Calculated properties

When a surface Rh atom (bonded to H and 9 Rh, and to C of the adsorbate; 0.1 Å above the adsorbate-free surface's top heavy atom) beside reacted ZnEt2 (split into C2H5Zn (on Rh) and C2H5 (on Rh)) on clean Rh(111) surface (adsorbed at a surface density of 1.01 × 10¹⁴ per cm²) is calculated with r2SCAN ΔSCF on r2SCAN+rVV10 geometries (remark: its lab check passed, but had no case like this; other products may be lower), the EB(Rh 3d5/2) (EF = 0, calibrated to one experimental line) is 307.01 eV, the EB(Rh 3d5/2) − EB(substrate Rh 3d5/2) is -0.21 eV, the Rh 3d5/2 XPS shift due to initial-state effects, measured from the substrate's own peak is -0.30 eV and the final-state contribution to the Rh 3d5/2 core-level shift relative to the substrate peak is 0.09 eV.